Compound; System; Theory; Remark; ¹⁷O quadrupolar coupling constant C_Q [MHz]
amorphous InGaZnO4 quenched at 270 K/ps; "O atom (bonded to 1 In, 2 Ga and 1 Zn; 2.51 Å from the defect) at an O vacancy holding two H (charge 0; as two H on metals; the missing O was bonded to 2 In and 2 Zn; nearest metals Zn at 1.8 Å, Zn at 2.0 Å, In at 2.2 Å, Ga at 3.4 Å and Ga at 3.5 Å)"; LAK on r2SCAN geometries; "such values missed their lab check; a learned potential made the glass; includes a lasting rearrangement of the glass"; 2.28